Simulation summary

alpha-quartz SiO2 (space group P3221), Ge–F complex (Ge(Si)–F(i)), charge 0, spin 1/2, about C1 symmetry, nucleus: O with 1 Si at 1.67 Å and 1 Ge at 1.97 Å, with the most spin
functional: PBEsol on HSE06 geometries
remark: HSE06, which gave the structure, may spread the hole too far
isotropic ¹⁷O hyperfine constant A_iso: -28.8 MHz
oxygen-17 anisotropic hyperfine constant b, defined by A∥ = a + 2b: -97.1 MHz
¹⁷O CQ: -8.14 MHz
net spin within the atom's Voronoi cell: 0.602 electrons